Calculated properties

[PBEsol] BaSrCoNiO6 [F-43m]: bulk modulus = 162 GPa
[r²SCAN] TiIr7 [No. 225], +2% biaxial strain parallel to (001): density of states within about 0.2 eV of the Fermi level = 0.609 states/eV per atom, energy relative to the unstrained cell = 20.68 meV/atom, mean in-plane stress, positive in tension = 11.25 GPa
[r²SCAN] Ru2Al3 [P-3m1]: resistivity from phonons at 300 K (in the basal plane) = 18.38 μΩ cm, resistivity from phonons at 300 K (along c) = 29.07 μΩ cm, electron-phonon coupling constant λ = 0.254, electrons' mean free path at 300 K = 9.669 nm
[MACE-MPA-0 (machine-learned potential)] Y3O4I [No. 123]: elastic constant C11 = 182.7 GPa, elastic constant C12 = 59.32 GPa, elastic constant C13 = 23.42 GPa, elastic constant C33 = 83.50 GPa, elastic constant C44 = -4.62 GPa